With HSE, we obtain for the point defect V$_\text{In}^{0}$ (site 1 of 2) in ordered Y$_3$In$_{0.75}$Al$_{0.25}$ (P4/mmm) (supercell size: 32 atoms, reference: pure elements) (remark: doubtful: it includes the strain energy of another functional's geometry) a formation energy of 4.09 eV. With r²SCAN, we obtain for the point defect P$_\text{Ge}^{0}$ in CaRh$_2$GeP (I4mm) (supercell size: 25 atoms, reference: pure elements) a formation energy of -0.28 eV. With MACE-MPA-0 (machine-learned potential), we obtain for a neutral Sb interstitial in In5P4Sb (Cm) (30-atom cell, from the pure elements) a formation energy of 2.69 eV. With rVV10, we obtain for the point defect V$_\text{Sn}^{0}$ (next to 2 S and 4 Se) in ordered SnS$_{0.75}$Se$_{0.75}$Te$_{0.5}$ (Pm) (supercell size: 24 atoms, reference: pure elements) (remark: doubtful: a reported test of magnetic order or of stability may not show what is said of it) a formation energy of 2.32 eV. Calculations on a neutral In-on-Al antisite (site 3 of 4) in InAl4P4As (Imm2) (30-atom cell, from the pure elements) with GGA-PBEsol yield a formation energy of 0.73 eV. Calculations on a neutral Ga vacancy (next to 4 P) in InGa3P3Sb (Pm) (32-atom cell, from the pure elements) with DFT-LDA (remark: doubtful: it includes the strain energy of another functional's geometry) yield a formation energy of 3.68 eV. Calculations on the point defect V$_\text{Cu}^{0}$ in La$_2$Cu$_3$Si (P6$_3$/mmc) (supercell size: 36 atoms, reference: pure elements) with PET-OMat-S (machine-learned potential) yield a formation energy of 0.72 eV. Calculations on the point defect V$_\text{Sn}^{0}$ in CsRbSn$_2$O$_3$ (R$\bar{3}$m) (supercell size: 28 atoms, reference: pure elements) with GGA-PBEsol (remark: doubtful) yield a formation energy of 4.13 eV.